DFT results

Formula & Symmetry & System & Functional & Remark & Result \\
\hline
ZnO (zinc(II) oxide) & - & Ru_Zn defect, charge +2, defect conc. 1E20 cm-3, w/o free-carrier scattering & r²SCAN + T-matrix and Boltzmann transport & this method missed its lab check on dopants that give free carriers; the defect's scattering is probably a little low; the longest shear waves are probably too slow & mean phonon-defect scattering rate τ⁻¹ at 0.5 THz from the force-constant perturbation V_K alone 0.13 ns⁻¹; mean phonon-defect scattering rate τ⁻¹ at 1 THz from the force-constant perturbation V_K alone 3.7 ns⁻¹ \\
ZnInGaO4 (indium gallium zinc oxide) & R3m, No. 160 & Na_In defect, ordered host, 1×10²⁰ defects per cm³ in charge state -2, excluding free-carrier scattering & PBEsol (partly with r²SCAN force constants) + T-matrix and Boltzmann transport & the same calculation in r2SCAN missed its lab check on dopants that give free carriers; the defect's scattering is probably a little low; the change in the bonds probably reaches beyond the atoms calculated; the real, disordered material conducts heat much less well & mean phonon-defect scattering rate τ⁻¹ at 1.5 THz from the force-constant perturbation V_K alone 3.1 ns⁻¹; mean phonon-defect scattering rate τ⁻¹ at 2 THz from the force-constant perturbation V_K alone 42 ns⁻¹ \\
3C-silicon carbide & - & Ti_C defect, defect charge +1, 1 unpaired spin, Ti shifted off its lattice site, akin to an interstitial-vacancy complex, no phonon scattering by electrons or holes, 1E20 defects/cc & r²SCAN + T-matrix and Boltzmann transport & this method missed its lab check on dopants that give free carriers; the defect's scattering is probably a little low; leaves out scattering by the defect's spin or reorientation & mean phonon-defect scattering rate τ⁻¹ at 2 THz from the force-constant perturbation V_K alone 0.40 ns⁻¹; mean phonon-defect scattering rate τ⁻¹ at 3 THz from the force-constant perturbation V_K alone 2.4 ns⁻¹; mean phonon-defect scattering rate τ⁻¹ at 4 THz from the force-constant perturbation V_K alone 10 ns⁻¹; mean phonon-defect scattering rate τ⁻¹ at 6 THz from the force-constant perturbation V_K alone 150 ns⁻¹; mean phonon-defect scattering rate τ⁻¹ at 8 THz from the force-constant perturbation V_K alone 240 ns⁻¹; mean phonon-defect scattering rate τ⁻¹ at 12 THz from the force-constant perturbation V_K alone 160 ns⁻¹ \\